First-principles data

compound  space group  system  theory  remark  log10 of the vacancies per host atom needed to trap half of the P (100 °C)  log10 of the vacancies per host atom needed to trap half of the P (400 °C)  log10 of the vacancies per host atom needed to trap half of the P (800 °C)
HfN  Fm-3m  P trapped at a vacancy of N  PBEsol on rescaled r2SCAN geometries  not checked against measurements; the small cell strains the interstitial, raising its energy  -79.6  -43.9  -27.3